First-principles data

| formula | case | functional | remark | combined adsorption energy E_ads of both molecules in the pre-reaction complex (negative if favourable) [eV] | energy of the separated products relative to the separated reactants for the best site found [eV] |
|---|---|---|---|---|---|
| amorphous SiO2 with a surface Si-CH3 density of 4.1 nm⁻² | etch step (*O)2Si(CH3)2 + HF(g) + HF(g) → (*O)2SiF(CH3) + CH4(g) + HF(g) (HF replacing CH3, with a second HF as the proton's relay), Si site with initial bond lengths Si-O 1.64, 1.65 Å and Si-C 1.84, 1.85 Å, breaking the 1.85 Å bond, 1.45 nm² cell | rev-vdW-DF2//r2SCAN+rVV10 | not checked against measurements; one patch of a glass that a learned potential made; one site of one small amorphous model | -0.88 | -2.22 |